Simulation summary

BePd/4H-SiC(000-1) | DFT (r2SCAN) | interface energy E_int: 1.66 J m⁻²
AlAs1−xSbx (x = 0.625)–GaSb heterointerface, coherently strained to (001)-oriented GaSb | HSE06 + SOC | conduction band offset (GaSb relative to AlAs0.375Sb0.625): -0.179 eV | valence band offset (AlAs0.375Sb0.625 relative to GaSb): -0.558 eV | calculated energy gap of AlAs0.375Sb0.625: 1.326 eV | calculated energy gap of GaSb: 0.589 eV
ZrCr2/4H-SiC(0001) | DFT (r2SCAN) | interface energy E_int: 0.24 J m⁻²
LaSn3 on ZnO(000-1) | r2SCAN with HSE06 band edges (remark: this method failed its lab check) | Schottky barrier Φ_n: -0.01 eV | Schottky barrier Φ_p: 2.51 eV
crystalline MoZr on amorphous HfO2 | DFT (r2SCAN) (remark: a learned potential made the glass; this method failed its lab check) | effective gate work function φ_m,eff: 3.568 eV
monoclinic Nb2O5(111)/cubic CaTe(100) stack | r2SCAN+rVV10 | ideal work of separation (W_sep): 0.58 J m⁻² | shortest nearest-neighbour distance across the interface: 2.27 Å | interface dipole Δ: -0.04 eV
orthorhombic Cd2GeAs4(001)/cubic ScN(100) stack | r2SCAN+rVV10 | ideal work of separation (W_sep): 0.54 J m⁻² | shortest nearest-neighbour distance across the interface: 2.42 Å | interface dipole Δ: 1.15 eV
Si1−xGex (x = 0.65625)–Si1−xGex (x = 0.5) heterointerface, coherently strained to (110)-oriented Si0.5Ge0.5 | HSE06 + SOC | conduction band offset (Si0.5Ge0.5 relative to Si0.34375Ge0.65625): -0.061 eV | valence band offset (Si0.34375Ge0.65625 relative to Si0.5Ge0.5): 0.172 eV | calculated energy gap of Si0.34375Ge0.65625: 0.880 eV | calculated energy gap of Si0.5Ge0.5: 0.991 eV
TiO2(112) [I41/amd] grown on monoclinic AlGa3N4(010) [wurtzite (11-20)] | r2SCAN+rVV10 with HSE06 band edges | valence band offset (TiO2 relative to AlGa3N4): -1.03 eV | conduction band offset (TiO2 relative to AlGa3N4): -1.17 eV
cubic ZrN(100)/cubic PtSn2(111) stack | r2SCAN+rVV10 | ideal work of separation (W_sep): 1.33 J m⁻² | shortest nearest-neighbour distance across the interface: 3.00 Å | CPD: -2.12 eV
Hf3Ba on amorphous Al2O3 | r2SCAN with HSE06 band edges (remark: a learned potential made the glass; doubtful) | Schottky barrier Φ_p: 5.043 eV
ZrNi/AlGaN2(0001) | DFT (r2SCAN) | interface energy E_int: -0.56 J m⁻²